DFT results

Q: What does HSE06 on r2SCAN geometries give for an O atom (bonded to 2 Ga and 1 Zn at 1.84 to 1.94 Å) in a-Ga-Zn-O (cation ratio Ga:Zn = 2:1) (defect-free, quenched sample 8) (remark: such values missed their lab check; a learned potential made the glass)?
A: The quadrupole coupling C_Q of ¹⁷O is 4.56 MHz.

Task: estimate the DFT (r2SCAN) result for an O atom (bonded to 2 In and 1 Ga; to 2 In and 2 Ga without the defect; 3.08 Å from the defect) at an O vacancy holding one H (charge -1; as H on metal; the missing O was bonded to 1 In, 2 Ga and 1 Zn; nearest metals Ga at 1.8 Å, In at 1.9 Å, Ga at 2.3 Å, Zn at 2.3 Å and Ga at 3.5 Å) in amorphous In-Ga-Zn oxide (In:Ga:Zn = 3:2:1) (remark: such values missed their lab check; a learned potential made the glass; metals trap two of the electrons, and in HSE06 such forms are almost never as stable as charge +1).
Answer: quadrupole coupling C_Q of ¹⁷O 1.60 MHz and field-gradient asymmetry η 0.42

Task: estimate the HSE06 on r2SCAN geometries result for an O atom (bonded to 4 Ga at 1.83 to 2.10 Å) in a-In-Ga-O (cation ratio In:Ga = 1:2) (defect-free, quenched sample 8) (remark: such values missed their lab check; a learned potential made the glass).
Answer: quadrupole coupling C_Q of ¹⁷O -2.93 MHz

Task: estimate the HSE06 on r2SCAN geometries result for an O atom (bonded to 2 In and 1 Ga; 3.38 Å from the defect) at an O vacancy with one H 2.8 Å away (charge -1; as H on metal; the missing O was bonded to 2 In and 2 Ga; the metals nearest to the vacant site are In at 1.8 Å, Ga at 1.9 Å, In at 2.2 Å, Ga at 2.5 Å and Ga at 3.6 Å) in a-In-Ga-O (cation ratio In:Ga = 2:1) (remark: such values missed their lab check; a learned potential made the glass; metals trap two of the electrons, and in HSE06 such forms are almost never as stable as charge +1; includes a lasting rearrangement of the glass).
Answer: quadrupole coupling C_Q of ¹⁷O 4.85 MHz

Task: estimate the DFT (r2SCAN) result for an O atom (bonded to 3 Ga at 1.87 to 1.89 Å) in a-Ga-Zn-O (cation ratio Ga:Zn = 5:1) (defect-free, quenched sample 5) (remark: such values missed their lab check; a learned potential made the glass).
Answer: quadrupole coupling C_Q of ¹⁷O 5.85 MHz and field-gradient asymmetry η 0.20

Q: What does DFT (r2SCAN) give for an O atom (bonded to 1 In and 2 Ga; 2.84 Å from the defect) at an O vacancy (charge 0; the missing O was bonded to 3 Ga; nearest metals Ga at 1.2 Å, Ga at 1.7 Å, Ga at 3.0 Å, Zn at 3.1 Å and Ga at 3.5 Å) in amorphous In-Ga-Zn oxide (In:Ga:Zn = 1:4:1) (remark: such values missed their lab check; a learned potential made the glass)?
A: The quadrupole coupling C_Q of ¹⁷O is 4.81 MHz and the field-gradient asymmetry η is 0.17.

Q: What does HSE06 on r2SCAN geometries give for an O atom (bonded to 1 In, 1 Ga and 1 Zn at 1.80 to 2.09 Å) in In-Ga-Zn oxide (amorphous, 2:1:3 metal atomic ratio) (defect-free, quenched sample 5) (remark: such values missed their lab check; a learned potential made the glass)?
A: The quadrupole coupling C_Q of ¹⁷O is 5.25 MHz.

Task: estimate the HSE06 on r2SCAN geometries result for an O atom (bonded to 3 In at 2.02 to 2.07 Å) in amorphous In-Zn oxide (In:Zn = 5:1) (defect-free, quenched sample 3) (remark: such values missed their lab check; a learned potential made the glass).
Answer: quadrupole coupling C_Q of ¹⁷O 4.98 MHz

Q: What does DFT (r2SCAN) give for an O atom (bonded to 2 In and 2 Ga at 1.93 to 2.47 Å) in amorphous In-Ga oxide (In:Ga = 3:1) (defect-free, quenched sample 7) (remark: such values missed their lab check; a learned potential made the glass)?
A: The quadrupole coupling C_Q of ¹⁷O is -2.41 MHz and the field-gradient asymmetry η is 0.86.

Q: What does DFT (r2SCAN) give for an O atom (bonded to 3 Ga at 1.82 to 2.05 Å) in amorphous In-Ga oxide (In:Ga = 1:5) (defect-free, quenched sample 3) (remark: such values missed their lab check; a learned potential made the glass)?
A: The quadrupole coupling C_Q of ¹⁷O is 4.99 MHz and the field-gradient asymmetry η is 0.65.

Task: estimate the DFT (r2SCAN) result for an O atom (bonded to 4 In; 2.43 Å from the defect) at interstitial H (charge -1; as a hydroxyl; nearest metals Zn at 2.5 Å, In at 2.6 Å, In at 2.6 Å, Zn at 2.7 Å and In at 2.9 Å) in a-In-Zn-O (cation ratio In:Zn = 2:1) (remark: such values missed their lab check; a learned potential made the glass; it may ionize in a larger cell; metals trap two of the electrons, and in HSE06 such forms are almost never as stable as charge +1; includes a lasting rearrangement of the glass; the sign means little, as η is near 1).
Answer: quadrupole coupling C_Q of ¹⁷O -1.74 MHz and field-gradient asymmetry η 0.93

Task: estimate the DFT (r2SCAN) result for an O atom (bonded to 1 In and 2 Zn; 3.31 Å from the defect) at interstitial H (charge +1; as a hydroxyl; nearest metals Zn at 2.5 Å, Zn at 2.5 Å, Zn at 2.6 Å, Ga at 3.1 Å and In at 3.6 Å) in In-Ga-Zn oxide (amorphous, 1:3:6 metal atomic ratio) (remark: such values missed their lab check; a learned potential made the glass; includes a lasting rearrangement of the glass).
Answer: quadrupole coupling C_Q of ¹⁷O 4.72 MHz and field-gradient asymmetry η 0.37

Q: What does LAK on r2SCAN geometries give for an O atom (bonded to 1 Ga and 3 Zn; 3.31 Å from the defect) at interstitial H (charge -1; as H on metal; nearest metals Ga at 1.5 Å, Zn at 2.8 Å, Zn at 2.9 Å, Ga at 3.1 Å and Ga at 3.2 Å) in a-Ga-Zn-O (cation ratio Ga:Zn = 1:1) (remark: such values missed their lab check; a learned potential made the glass; usually not the lowest form at this charge)?
A: The quadrupole coupling C_Q of ¹⁷O is 2.18 MHz.

Task: estimate the DFT (r2SCAN) result for an O atom (bonded to 4 Zn; 3.55 Å from the defect) at an O vacancy (charge 0; the missing O was bonded to 4 Zn; nearest metals Zn at 1.5 Å, Zn at 1.7 Å, Zn at 2.4 Å, Zn at 2.9 Å and Zn at 3.0 Å) in amorphous Ga-Zn oxide (Ga:Zn = 1:5) (remark: such values missed their lab check; a learned potential made the glass; includes a lasting rearrangement of the glass).
Answer: quadrupole coupling C_Q of ¹⁷O -1.78 MHz and field-gradient asymmetry η 0.44

Q: What does DFT (r2SCAN) give for an O atom (bonded to 2 In and 1 Ga at 1.86 to 2.14 Å) (the 2nd highest in coupling of 3 such) in In-Ga-Zn oxide (amorphous, 2:3:1 metal atomic ratio) (defect-free, quenched sample 3) (remark: such values missed their lab check; a learned potential made the glass)?
A: The quadrupole coupling C_Q of ¹⁷O is 4.38 MHz and the field-gradient asymmetry η is 0.54.

Task: estimate the DFT (r2SCAN) result for an O atom (bonded to 1 In and 3 Ga at 1.85 to 2.42 Å) in a-In-Ga-O (cation ratio In:Ga = 1:1) (defect-free, quenched sample 5) (remark: such values missed their lab check; a learned potential made the glass).
Answer: quadrupole coupling C_Q of ¹⁷O 3.49 MHz and field-gradient asymmetry η 0.36